DFT results

According to r2SCAN, of the electrons alone, at long wavelengths, magnesium orthosilicate (P$\bar{3}$m1, trigonal) has a refractive index of 1.646 and a birefringence of 0.025. As measured, Mg2SiO4 (forsterite) has a refractive index of 1.65 (approximate mean index). As measured, Mg2SiO4 (forsterite, Pnma) has a size of the birefringence of 0.035 (at 589 nm, gamma minus alpha).

At the r2SCAN, of the electrons alone, at long wavelengths level, cadmium(II) thiocyanate (P2$_1$/c, monoclinic) shows a refractive index of 1.938 and a birefringence of 0.589.